{"formula": "sapphire (aluminium oxide)", "case": "(Si(Al) + Cl(O)) complex, q = 0, point group C1", "xc": "HSE06 at r2SCAN's lattice", "mean distance from Si to 3 O neighbours (for the defect's Si) [Å]": 1.721}